{"compound": "In2ZnSe4", "space_group": "P-42m", "system": "substitutional phosphorus on the selenium site (PSe), on 1 of 16 sublattice sites", "method": "HSE06 hybrid DFT", "calculated max. energy gap near E_F [eV]": 1.440, "calculated gap between the highest occupied and lowest unoccupied levels [eV]": 1.440, "net spin magnetic moment per cell [μB]": 1, "largest atomic spin magnetic moment [μB]": 0.367, "observed": "undoped In2ZnSe4 (defect chalcopyrite, I-4): band gap = 1.82 eV (298 K)"}
{"compound": "NbW3Mo6", "space_group": "P21/m", "system": "(010) surface, 8.9 Å film", "method": "r2SCAN+SOC", "near-Fermi-level density of states (DOS, window half-width ≈ 0.2 eV) [states/eV per atom]": 0.701}
{"compound": "ZnMgS2", "space_group": "P-4m2", "system": "neutral helium interstitial (He_i), biaxially strained by +1.5% in the (001) plane, supercell of 32 atoms, pure-element chemical potentials", "method": "HSE06 hybrid DFT", "remark": "doubtful: it includes the strain energy of another functional's geometry", "defect formation energy [eV]": 0.7}
{"compound": "IrB", "space_group": "Pnma", "method": "HSE06 hybrid DFT", "remark": "doubtful: it includes the strain energy of another functional's geometry", "ΔH_f [eV/atom]": -0.3}
{"compound": "LaMg5Sr4(110)", "space_group": "P4/mmm", "system": "5.7 Å slab", "method": "HSE06 hybrid DFT", "remark": "doubtful: it includes the strain energy of another functional's geometry", "surface energy per unit area [J m⁻²]": 0.5}
{"compound": "AlCu6Ag5", "space_group": "Cm", "system": "neutral vacant silver site (VAg) (next to 5 Ag, 2 Al and 5 Cu), 36-atom simulation cell, with respect to the elemental phases", "method": "HSE06 hybrid DFT", "remark": "doubtful: it includes the strain energy of another functional's geometry", "defect formation energy [eV]": 0.7}
{"compound": "Rh4Sc", "space_group": "I4/m", "method": "PET-MAD-S 1.6 (machine-learned potential)", "bulk modulus [GPa]": 187}
{"compound": "Cs2H4AsPO8", "space_group": "C2", "method": "r2SCAN meta-GGA", "effective mass of electrons [m_e]": 0.56}